Q: What does vdW-DF2 give for rock-salt PbTe in Fm-3m (remark: negative for an imaginary frequency, so the structure is unstable in this method)?
A: The TO(Γ) frequency is -32.0 cm^-1.
Measurements on PbTe (Fm-3m) find a zone-centre TO phonon of 31 cm⁻¹ (NaCl structure).

Task: estimate the HSE06+D3 result for orthorhombic palladium diselenide (remark: the highest polar mode's).
Answer: TO(Γ) frequency 273 cm^-1

Task: estimate the HSE result for rock-salt MgS in Fm-3m.
Answer: TO(Γ) frequency 233 cm^-1
In experiments on MgS (Fm-3m), the zone-centre TO phonon is 237 cm⁻¹ (NaCl type).

Q: What does optB86b-vdW give for rock-salt sodium iodide?
A: The TO(Γ) frequency is 121 cm^-1.
Experimentally, it has a zone-centre TO phonon of 117 cm⁻¹ (infrared reflectivity oscillator fit).

Q: What does vdW-DF3-opt2 give for rock-salt NbC in Fm-3m?
A: The TO(Γ) frequency is 532 cm^-1.
In experiments on NbC (Fm-3m), the zone-centre TO phonon is 17 THz (zone-centre optical mode, TO and LO not distinguished).

Task: estimate the revPBE result for pyrochlore yttrium dititanate in Fd-3m, No. 227 (remark: the highest polar mode's).
Answer: TO(Γ) frequency 509 cm^-1

Q: What does BLYP give for K3SbS4 in Cmc21 (remark: the highest polar mode's)?
A: The TO(Γ) frequency is 338 cm^-1.

Q: What does GGA-PBE give for orthoferrite YFO (remark: the highest polar mode's)?
A: The TO(Γ) frequency is 511 cm^-1.

Task: estimate the PET-OMat, harmonic, on a structure that the potential relaxed and DFT didn't result for ZnTe in F-43m.
Answer: TO(Γ) frequency 167 cm^-1
Experiment gives ZnTe (F-43m) a zone-centre TO phonon of 177 cm⁻¹ (zincblende, bulk sample).

Task: estimate the GGA-PBEsol result for zinc-blende mercuric selenide in F-43m, No. 216.
Answer: TO(Γ) frequency 124 cm^-1
Experimentally, it has a zone-centre TO phonon of 121 cm⁻¹ (cubic).

Q: What does HSEsol give for rock-salt silver(I) bromide in Fm-3m, No. 225?
A: The TO(Γ) frequency is 81.8 cm^-1.
Experiment gives it a zone-centre TO phonon of 80.2 cm⁻¹.

Task: estimate the HSEsol result for rock-salt strontium monoselenide in Fm-3m, No. 225.
Answer: TO(Γ) frequency 140 cm^-1
When SrSe (Fm-3m) is measured, the zone-centre TO phonon is 141 cm⁻¹.

Task: estimate the vdW-DF3-opt2 result for rock-salt strontia in Fm-3m, No. 225.
Answer: TO(Γ) frequency 213 cm^-1
Experimentally, it has a zone-centre TO phonon of 227 cm⁻¹.

Q: What does PBE+D3 give for Cu3N in Pm-3m (remark: the highest polar mode's)?
A: The TO(Γ) frequency is 668 cm^-1.

Task: estimate the r2SCAN0 result for MgO in Fm-3m.
Answer: TO(Γ) frequency 414 cm^-1
In experiments on it, the zone-centre TO phonon is 400 cm⁻¹ (NaCl type, infrared reflectivity oscillator fit).

Task: estimate the PBE+D3 result for cubic potassium tantalum oxide (remark: the highest polar mode's).
Answer: TO(Γ) frequency 522 cm^-1

Task: estimate the B3LYP result for β-manganese monosulfide in F-43m, No. 216.
Answer: TO(Γ) frequency 265 cm^-1

Q: What does PBE+U give for spinel zinc cobaltite (remark: the highest polar mode's)?
A: The TO(Γ) frequency is 640 cm^-1.

Task: estimate the r²SCAN result for lithium metagermanate in Cmc21, No. 36 (remark: the highest polar mode's).
Answer: TO(Γ) frequency 810 cm^-1

Q: What does HSE06+D3 give for trigonal dilithium hexafluorozirconate (remark: the highest polar mode's)?
A: The TO(Γ) frequency is 502 cm^-1.

Q: What does PET-OMAD, harmonic, on a structure that the potential relaxed and DFT didn't give for lithium fluoride?
A: The TO(Γ) frequency is 286 cm^-1.
As measured, it has a zone-centre TO phonon of 306 cm⁻¹ (295 K, main mode of two-oscillator fit, infrared reflectivity oscillator fit).

Task: estimate the HSE06+D3 result for dodecacalcium hepta-aluminate in I-4, No. 82 (remark: the highest polar mode's).
Answer: TO(Γ) frequency 954 cm^-1

Task: estimate the HSEsol result for diamond cubic Si in Fd-3m.
Answer: TO(Γ) frequency 532 cm^-1 and zone-centre longitudinal optic mode frequency 532 cm^-1
Experimentally, Si (Fd-3m) has a zone-centre TO phonon of 15.53 THz (diamond) and a zone-centre LO phonon of 63 meV (300 K).

Q: What does RPBE give for cubic strontium difluoride?
A: The TO(Γ) frequency is 171 cm^-1.
Experimentally, SrF2 (Fm-3m) has a zone-centre TO phonon of 217 cm⁻¹ (fluorite, F1u mode, infrared).